First-principles data

Formula & Space group & Case & Theory & Remark & Result \\
\hline
tetragonal Ga$_5$Ni$_4$Ru & #123 & - & DFT-PBEsol & - & formation energy per atom -0.40 eV/atom \\
monoclinic sodium nickelate & #14 & (010) face, thickness t = 7.5 Å & DFT-PBEsol & - & work function φ 3.60 eV \\
tetragonal In$_3$Zr & #139 & (100) face, thickness t = 4.2 Å & DFT (LDA) & - & work function φ 4.19 eV \\
triclinic Cu$_2$C$_3$S$_3$ & #2 & Cd on the Cu site (site 3 of 3), 1 of 8 replaced & DFT-HSE06 & doubtful: the average over energy may be far from the value at the Fermi level itself, and can even change the other way & density of states N(E) averaged over approximately E$_F$ ± 0.4 eV 0.109 states/eV per atom \\
orthorhombic ordered In$_{0.5}$Ga$_{0.5}$Se & #25 & - & HISS & - & theoretical minimum vertical band gap 1.822 eV; hole effective mass (harmonic mean over directions) 0.351 m_0 \\
tetragonal VLiN$_2$ & #122 & - & DFT-r2SCAN & - & lattice parameter along the a axis 4.635 Å; lattice constant c 8.372 Å \\
Na2Li2SrP2 & R-3m & (11-20) surface, 6.6 Å film & HSE12s & - & theoretical minimum vertical band gap 1.210 eV \\
tetragonal SnNi$_{14}$Mn & #123 & neutral Ni-site vacancy (site 5 of 5), 32 atoms per supercell, pure elements as reference & SevenNet-l3i5 (machine-learned potential) & - & E$_f$ 1.16 eV \\
ScIn2S4 & Imma & Ga substituting for In (4-fold site), 1 in 8 & r2SCAN+D3(BJ)-ATM & - & substitutional energy 0.05 eV \\
orthorhombic InCuAg$_3$ & #62 & (100) face, thickness t = 13.9 Å & DFT-HSE06 & doubtful & density of states N(E) averaged over approximately E$_F$ ± 0.2 eV 0.283 states/eV per atom \\
hexagonal NiHfP & #187 & Cu on the Ni site, 1 of 12 replaced & DFT-PBEsol & - & substitutional energy 0.96 eV \\
tetragonal Zn$_2$Pd$_9$V & #123 & - & DFT-HSE06 & - & density of states N(E) averaged over approximately E$_F$ ± 0.4 eV 0.596 states/eV per atom \\
triclinic Zn$_2$Sn$_2$P$_2$BiSb & #1 & - & DFT-HSE06 & - & electron effective mass m* 0.05 m_0 \\
tetragonal PtIr$_2$ & #139 & (100) face, thickness t = 9.6 Å & HSEsol+SOC & doubtful: it includes the strain energy of another functional's geometry & γ$_{surf}$ 3.06 J m-2 \\
ZrTe2 & P63mc & sheet, 1 layer & SOGGA & - & density of states N(E) averaged over approximately E$_F$ ± 0.2 eV 0.320 states/eV per atom \\
Al₈Ni₂PtIrRu₄ & Fmm2, No. 42 & - & DFT-HSE06 & doubtful: it includes the strain energy of another functional's geometry & enthalpy of mixing ΔH$_{mix}$ from the Pmm2 end members Ru$_2$PtNiAl$_4$ and Ru$_2$IrNiAl$_4$ 2.837 meV atom⁻¹ \\
BeHg4Te5 & Cm & - & DFT-PBEsol & without LO-TO splitting & maximum zone-center phonon frequency (no LO-TO splitting) 437 cm-1 \\
InGaAl2P4 & P2221 & Sn substituting for Ga, 1 in 4 & DFT-PBEsol & - & theoretical largest energy gap near the Fermi level 1.268 eV; theoretical E$_{gap}$ (HOMO-LUMO) 0.000 eV \\
Tl2PtCl5Br & I4mm & - & HISS & - & theoretical minimum vertical band gap 3.390 eV \\
La2ZnGa2 & C2/m & - & DFT-r2SCAN & - & mean atomic volume 24.6 Å³/atom \\
hexagonal PbAgLa & #186 & - & DFT-HSE06 & doubtful: it includes the strain energy of another functional's geometry & formation energy per atom -0.64 eV/atom \\
trigonal Ag$_2$LaSrGe$_2$ & #164 & neutral La self-interstitial, 24 atoms per supercell, pure elements as reference & DFT-HSE06 & doubtful: it includes the strain energy of another functional's geometry & E$_f$ 0.93 eV \\
orthorhombic ZnCd$_5$Se$_5$Te & #25 & Ga on the Cd site (site 5 of 5), 1 of 10 replaced & SevenNet-l3i5+D3(BJ) (machine-learned potential) & - & substitutional energy -0.02 eV \\
trigonal Cd$_2$OS & #156 & N on the O site, 11.1% N-doped & WC & - & theoretical E$_{gap}$ (HOMO-LUMO) 0.000 eV \\
Pt2NiAl4 & R-3m & (10-10) surface, 6.0 Å film & DFT-PBEsol & - & theoretical E$_{gap}$ 0.00 eV \\
monoclinic GaAgCa$_2$N & #11 & (001) face, thickness t = 7.4 Å & vdW-DF-C09 & doubtful: it includes the strain energy of another functional's geometry & γ$_{surf}$ 0.91 J m-2 \\
tetragonal Zn$_4$Ir$_2$Ca & #139 & (101) face, thickness t = 4.1 Å & DFT (LDA) & doubtful: it includes the strain energy of another functional's geometry & γ$_{surf}$ 2.10 J m-2 \\
tetragonal In$_5$S$_8$ & #119 & neutral S-site vacancy (3-fold site), periodic cell with 26 atoms & DFT-r2SCAN & - & density of states N(E) averaged over approximately E$_F$ ± 0.4 eV 0.021 states/eV per atom \\
cubic CuCo$_2$Nb & #225 & (110) face, thickness t = 6.1 Å & DFT-PBEsol & - & γ$_{surf}$ 2.62 J m-2 \\
Pb5SSe2Te2 & I4mm & (100) surface, 9.3 Å film & DFT (LDA) & - & electron affinity (EA) 4.10 eV \\
tetragonal InAu$_2$Ti$_3$ & #123 & neutral In self-interstitial, periodic cell with 24 atoms & DFT-r2SCAN & - & maximum change in position of a host atom 2.636 Å \\
BaMgAu & P-62m & (10-10) surface, 14.0 Å film & rMS-RPBEl & - & density of states N(E) averaged over approximately E$_F$ ± 0.2 eV 0.756 states/eV per atom \\